Computed values

orthorhombic IrCo (Pmmn) by r²SCAN -> ΔEf 0.06 eV atom⁻¹
tetragonal PtIr2Fe (I-4m2) by r²SCAN -> mean ε2 over 800–2500 nm (interband only, no Drude term) 65
NaRa2AmO6 (Fm-3m) by r2SCAN shifted to the HSE06 gap -> refractive index in the long-wavelength limit 2.01, high-frequency dielectric constant 4.06, index of refraction at 589 nm 2.06, V-number 28, direct absorption edge (α = 1 μm⁻¹) 4.44 eV, calculated absorption onset energy minus bandgap 0.72 eV
orthorhombic AuSc3C (Imma) by r²SCAN -> Fermi-level DOS including spin-orbit effects 0.80 per eV per atom